Calculated properties

r2SCAN+rVV10 gives H2O2 adsorbed on a freestanding MoS2 monolayer with one S vacancy per 16 top-layer S sites (coverage 0.72 per nm², intact) (remark: at best metastable, as a reacted form is lower in r2SCAN+rVV10) a slab deformation energy of 0.00 eV, an adsorbate strain energy (distortion/interaction analysis) of 0.00 eV, an adsorbate-surface interaction energy E_int at the adsorbed geometry of -0.30 eV, a dispersion component of the adsorption energy from the nonlocal correlation functional of -0.15 eV, a ΔZPE of adsorption of 0.02 eV and a highest adsorbate harmonic frequency of 3694 1/cm. binary-encounter-Bethe (BEB) theory on Hartree-Fock orbitals with an ωB97M-V threshold gives gaseous SnHF2 (name: difluorohydridotin) a maximum total electron ionization cross section σ_max of 5.44 Å². r2SCAN gives Ag_{Si} in zinc-blende Si0.5Ge0.5 (an ordered alloy, in its lowest form at each charge) (remark: the spin is unsure; not checked against measurements) a relaxation volume in charge state +1 with the Fermi level at the valence band maximum of 7.3 Å³, an Ω_rel for q = +1 with EF at the conduction-band minimum of 4.5 Å³, a slope of defect formation energy vs. (001) biaxial tensile strain, charge state +1, Fermi level at VBM of -50 meV/%, a strain derivative of the defect formation energy for uniaxial stress along [110] (tensile strain positive), charge state +1, EF at the VBM, minimum over defect orientations of -51 meV/% and a formation energy change per unit tensile strain under [110] uniaxial stress, highest value over orientations, q = +1, EF at the valence band maximum of 3 meV/%. optB88-vdW//rev-vdW-DF2 gives Al(Me-amd)Cl2* → Al(Me-amd)Cl* + Cl* on the Al/Sc-terminated Al3Sc(111) surface (Me-amd: N,N'-dimethylacetamidinate) (remark: this method puts whole depositions too far uphill; a pose with a barely broken bond is lower) an energy change of the surface reaction, each species adsorbed on its own of -0.26 eV. DD-PBE0 on HSE06 geometries gives B_{Si}–Mg_{Si} in α-quartz SiO2 in P3_221 (charge 0, spin 1/2, about C1 symmetry, nucleus: Si with 4 O at 1.57 to 1.66 Å, 4.27 Å from the atom with the most spin) a Voronoi spin population of the atom of 0.000 electrons. r2SCAN+rVV10 on rev-vdW-DF2 geometries gives an ordered monolayer of the thiol C12H26S (R-SH → RS* + H*, R = dodecyl, H* on a surface anion) on bare (001) surface of the monoclinic polymorph of WO3 (remark: not checked against measurements; a small difference, which magnifies errors; at one density or more, protons moved, so the layer isn't quite the equation's product) an energy change per molecule added on taking the packing density from 1.84 to 3.69 per nm² (negative if energy is released) of -2.0 eV. r2SCAN on HSE06 geometries gives F_{C}–N_{C} in 4H-SiC (4H polytype, charge +1, spin 1/2, on the hexagonal site of C and the quasi-cubic site of C, about C1 symmetry, nucleus: Si with 3 C at 1.86 to 1.90 Å, with the most spin) (remark: this charge is never the stable one; the isotropic part lacks core polarization) a ²⁹Si isotropic hf coupling (Axx + Ayy + Azz)/3 of -446 MHz and an anisotropic ²⁹Si hyperfine constant b (A∥ = a + 2b) of -53.2 MHz. RPBE-D3//r2SCAN+rVV10 predicts that Hf(NMe2)4 adsorbed on hydroxylated rutile SnO2(110), with 4.7 terminal OH and 4.7 bridging OH per nm² (coverage 0.78 per nm², reacted: HfC8H25N4 (with H from the surface, on O)) (remark: not checked against measurements; depends on the slab's thickness; other products may be lower) has a reactive adsorption energy relative to the gas-phase molecule (negative = exothermic) of -2.25 eV. DD-PBE0 on HSE06 geometries gives interstitial Re in diamond cubic Si in Fd-3m (charge 0, spin 1/2, about D2 symmetry, nucleus: Si with 4 Si at 2.35 to 2.36 Å, 4.5 Å from the atom with the most spin, mean of 4 alike, the higher in isotropic coupling's size of 2 such) (remark: sensitive to the k-mesh) a Voronoi spin population of the atom of 0.007 electrons. LAK + Landauer transport predicts that P substituting for Si at the (113) twin boundary in C54 TiSi2 (1.4 solute atoms per nm², with a the shortest axis and c the longest) (remark: the same calculation in r2SCAN missed its lab check on pure metals' clean boundaries; may not be converged) has an added area-specific resistance vs. the undoped boundary of 0.12 fΩ m², a RA product of 1.78 fΩ m², a R̄ of 51.9 % and a Landauer G/A of 0.2912 ×10¹⁵ S/m². r2SCAN+rVV10 gives one CH4 molecule in amorphous SiBCN network in which 8% of the atoms are hydrogen (simulation cell Si28B24N54C8H10) (at one cell's lowest site, centred 2.42 Å from the nearest atom of the undisturbed glass, closest contact H to H 2.20 Å, at rest) (remark: the glass is a bond-switching model; for the intact gas, which may also react with the glass) an overall charge on the molecule by Bader partitioning of -0.02 e, a bond length (maximum over the molecule's bonds) of 1.095 angstrom, a max. glass-atom displacement of 0.07 angstrom and a glass strain energy of 0.00 eV. rev-vdW-DF2 predicts that B-site Zn substitutional in a freestanding hexagonal BN sheet (remark: depends on the cell's size; not checked against measurements) has a formation energy when neutral (from hcp Zn and α-B) of 6.59 eV. rev-vdW-DF2 predicts that CH3CH(CH3)NC(CH3)NC(CH3)CH3* on Cu(111) (remark: this method missed its lab check) has a binding energy to the surface (negative if bound) of -1.03 eV and a formation energy E_f with respect to gaseous CH4, NH3 and H2 of 6.87 eV. harmonic transition-state theory on rev-vdW-DF2 gives the reaction Ru(C6H6)* → Ru(cyclo[CCHCHCHCHCH])* + H* on Ru(10-11) (remark: this method missed its lab check on barriers) a log10 of the forward rate constant in s⁻¹ at 200 °C of 6.0, a log10 of the forward rate constant in s⁻¹ at 300 °C of 7.3, a log10 of the forward rate constant in s⁻¹ at 400 °C of 8.2 and a lg(k_rev/s⁻¹) at 300 °C, site-normalised, unit coverages of 4.3. PBEsol on rescaled r2SCAN geometries (VASP) predicts that In_Ge at the (0001) I3 (T2) stacking fault in Ge in P6_3/mmc (charge -1) (remark: not checked against measurements) has an E_seg at the site nearest the fault plane, negative for binding of -0.001 eV. B2GP-PLYP-D3(BJ)//ωB97X-D3(BJ) gives the vapor-phase elimination of atomic H from CoHCl to give CoCl (remark: not checked against measurements; spin-contaminated; an electronic state is unsure) a ΔE_diss(0 K) of 3.06 eV. r2SCAN ΔSCF on r2SCAN+rVV10 geometries predicts that a surface Al atom (bonded to F and 3 O, and to Cl of the adsorbate; 3.5 Å below the adsorbate-free surface's top heavy atom) beside intact adsorbed TaCl5 on F-terminated amorphous Al2O3 (7.2 F nm⁻²) (coverage 0.90 per nm²) (remark: its lab check passed, but had no case like this; one small patch, and a learned potential made the glass; the surface is metastable, as it has a lower form; a bond of the surface opens) has an Al 2p3/2 chemical shift referenced to the substrate's own Al 2p3/2 line of 0.27 eV, an initial-state contribution to the substrate-referenced aluminum 2p3/2 binding-energy shift of 0.42 eV and an Al 2p3/2 final-state shift vs. the substrate line of -0.15 eV. PBE0-D3(BJ)/SMD//B3LYP-D4 predicts that the wet-chemical oxidation by aqueous H2O2 of the Si-Si bond of SiH(OH)-Si on a Si(100)-like edge of a 10-atom Si cage cluster passivated with H (3 further explicit waters, etchant at 1 mol/L, multistep oxidation) (remark: this method missed its lab check) has a Gibbs energy of activation at 25 °C taken as the largest increase from the reactants or any preceding minimum of 75.8 kJ/mol and a log10 of the Eyring rate constant per bond (s⁻¹) at 25 °C and 1 M etchant of -0.5. r2SCAN ΔSCF on r2SCAN+rVV10 geometries gives a C atom (bonded to 3 H and Si; one of 6 alike) of gaseous hexamethyldisilazane (SiMe3(NHSiMe3)) (isolated molecule) a C 1s binding energy (referenced to the vacuum level, calibrated to one measured line) of 289.61 eV, a ΔEB(C 1s) relative to C bound to 4 H in CH4(g) of -1.23 eV, an initial-state contribution to the C 1s core-level shift relative to C bonded to 4 H in gas-phase CH4 of -0.26 eV and a final-state component ΔE_final of the C 1s shift from C bonded to 4 H in CH4 gas of -0.97 eV. DD-r2SCAN gives Ti_{i} in baddeleyite-type HfO2 (net spin 0 μB at charge +4 and 1 μB at charge +3) a transition level ε(+3/+4) measured from the VBM of 2.53 eV and a transition level ε(+3/+4) measured down from the CBM of 4.05 eV. ωB97X-D3(BJ) predicts that the reactant complex of the gas-phase reaction HfCpCl3 + C6H5OH → Hf(OC6H5)CpCl2 + HCl (singlet; second reactant: a molecular model of a phenolic hydroxyl; surface modeled: an oxidised carbon mask, or a resist) has an entropy relative to the separated reactants at 298 K and 1 bar of -190.0 J/(mol K) and a Hirshfeld fragment charge (first reactant) of -0.16 e. rev-vdW-DF2 predicts that cyclo[CCCH2CHCHCCHCH](ads) + O(ads) → cyclo[CCCHCHCCHCHCH](ads) + OH(ads) on Rh(111) (remark: this method missed its lab check) has an Ea relative to separately adsorbed reactants of 1.25 eV. a collision-limit estimate on ωB97M-V//PBE0-D3(BJ) predicts that the gas-phase reaction AlH2(NEt2) → AlH2 + NEt2 (remark: not checked against measurements) has an upper bound on log10(k∞/s⁻¹) at 200 °C of -24.9, an upper bound on log10(k∞/s⁻¹) at 300 °C of -17.3 and an upper bound on log10(k∞/s⁻¹) at 400 °C of -11.9. r2SCAN on r2SCAN+rVV10 geometries predicts that 2H-WSe2 (space group P63/mmc) doped with 2.0×10²¹ cm⁻³ niobium occupying 12.5% of the tungsten sites (bulk layered crystal, periodic array of neutral dopants, at the undoped r2SCAN+rVV10 lattice, no spin-orbit coupling) (remark: not checked against measurements) has an energy of the conduction valley at 0.25 of the way from K to H relative to the band edge (undoped host) of 0.255 eV, a change on doping in the energy of the conduction valley at 0.25 of the way from K to H relative to the band edge of 0.053 eV, a depth of the valence valley at K below the valence band edge (undoped host) of 0.225 eV and a change on doping in the depth of the valence valley at K below the valence band edge of 0.048 eV. HSE06 gives a vacancy of S beside a vacancy of S in the same plane in free-standing monolayer 1T-ZrS2 (remark: depends on the cell's size; not checked against measurements) a binding energy of the complex (energy released on pairing) for neutral pair from neutral constituents of -0.13 eV. HSE06-D3//r2SCAN+rVV10 gives SiCl4 on unpassivated amorphous InGaZnO4 (coverage 0.86 per nm², reacted: split into SiCl3 (on O and Zn) and Cl (on Ga), 1 Si-Cl bond opened) (remark: not checked against measurements; one small patch, and a learned potential made the glass; other products may be lower) a reactive adsorption energy relative to the gas-phase molecule (negative = exothermic) of -3.27 eV. PBEsol on r2SCAN geometries gives slip by 1/3[-12-10] on the (10-10) plane in Be in P6_3/mmc (remark: not checked against measurements) an unstable SFE with out-of-plane relaxation only of 1069 mJ/m². r2SCAN-D4/SMD//B3LYP-D4 with 12 explicit outer waters gives the reaction [Hf(HPO4)(OH)2(H2O)3] + H3PO4 ⇌ [Hf(HPO4)(H2PO4)(OH)(H2O)3] + H2O in aqueous solution (ligand, in any protonation state: phosphate) (remark: not checked against measurements, and ωB97M-V/SMD's mean absolute error on binding constants is 1.8 log units) a logarithm of the equilibrium constant (log_10 K) at 25 °C of 3.0. CCSD(T)//PBE0-D3(BJ) gives the gas-phase reaction InMe3(SMe2) → InMe3 + Me2S a ΔH_diss(298 K) of the bond of 55.4 kJ/mol. B2GP-PLYP-D3(BJ)//ωB97X-D3(BJ) predicts that the gas-phase dissociation IrF(CO)2 → IrF(CO) + CO (remark: not checked against measurements; includes a large, rough spin-orbit shift) has a ΔE_diss(0 K) of 2.80 eV. r2SCAN predicts that an In atom (bonded to 5 O; 3.55 Å from the defect) at interstitial H (charge +1; as a hydroxyl; nearest metals Zn at 2.3 Å, Zn at 2.3 Å, In at 2.6 Å, In at 2.9 Å and In at 3.0 Å) in amorphous In-Ga-Zn oxide (In:Ga:Zn = 3:1:2) (remark: not checked against measurements; a learned potential made the glass; without the cell's charged background, about 0.2 eV higher per unit of positive charge; with the core hole its sign may differ) has an initial-state In 1s core-level binding energy shift relative to the In average in the defect-free film of 0.29 eV and a ΔEB(In 1s, initial state) with respect to the same site in the defect-free cell of 0.23 eV. HSE06 gives an adatom of Na on free-standing monolayer 2H-MoTe2 (remark: not checked against measurements) a binding energy of the free neutral atom to the sheet (positive if bound) of 1.04 eV.